Formula  Symmetry  System  Method  Result
hexagonal Fe$_2$BP$_3$O$_{12}$  No. 176  -  r²SCAN+U  largest spin moment within a sphere 4.02 μB; mean spin splitting in the top 1 eV of filled states 0.015 eV; mean spin splitting in the bottom 1 eV of empty states 0.004 eV; best other order less best altermagnet 1.3 meV per magnetic atom
Sr5Zn4  C2/m  -  r²SCAN  elastic constant (C44) 14.2 GPa; elastic constant (C55) 12.7 GPa; elastic constant (C66) 14.5 GPa; elastic constant (C15) -0.8 GPa; elastic constant (C25) 0.7 GPa; elastic constant (C35) -4.4 GPa
rhombohedral Rb$_2$Np$_3$ZrO$_{12}$  No. 166  -  r²SCAN+U  calculated band gap 2.36 eV
hexagonal Co$_3$Ge  No. 194  -  r²SCAN  plasma frequency 4.89 eV; rms Fermi velocity 3.50 ×10⁵ m/s; resistivity times mean free path 10.6 ×10⁻¹⁶ Ω m²; lowest plasma frequency 4.42 eV; highest plasma frequency 5.71 eV; resistivity times mean free path along best axis 8.29 ×10⁻¹⁶ Ω m²
orthorhombic NiRu$_2$Ga$_3$  No. 65  99Ru nuclear gamma resonance (NGR) spectrum  r²SCAN  isomer shift against Ru metal (Ru) -0.61 mm/s; quadrupole coupling (Ru) 0.01 mm/s; field gradient Vzz (Ru) 0.148 ×10²¹ V/m²; field gradient's asymmetry (Ru) 0.94
Rb2V3O8  P4bm  -  r²SCAN+U  electron effective mass 12.00 electron masses
cubic AgPt$_4$Te$_8$  No. 216  -  r²SCAN+rVV10  shear modulus 21.1 GPa; Young's modulus 56.5 GPa; Poisson ratio 0.34; density 8.84 g/cm³; hydrostatic bulk modulus 58.4 GPa; universal anisotropy index 0.58
tetragonal U$_2$SnN$_2$  No. 139  -  r²SCAN  absorption of a small sphere in water (400 to 700 nm) 14 μm²/μm³; absorption of a small sphere in water (700 to 1350 nm) 5.6 μm²/μm³
CaS3O10  P21/c  -  HSE06  calculated band gap 7.28 eV
monoclinic La$_5$Pt$_2$  No. 15  -  r²SCAN  net spin moment (with spin-orbit coupling) 0.54 μB per formula unit
Cs3NaSc2Cl9  P-3m1  -  r²SCAN+rVV10  formation energy -2.43 eV per atom
monoclinic RhBiP  No. 14  -  r²SCAN  formation energy -0.47 eV per atom